Calculated properties

atomic I adsorbed on Si-terminated C54-TiSi2(111) precovered with 6.6 I per nm², slab area 1.36 × 10⁻¹⁴ cm² per cell by rev-vdW-DF2 (remark: the surface itself rearranges) → d(I_ads–Si_surf), shortest 2.71 Å, d(I_ads–Ti_surf), shortest 2.76 Å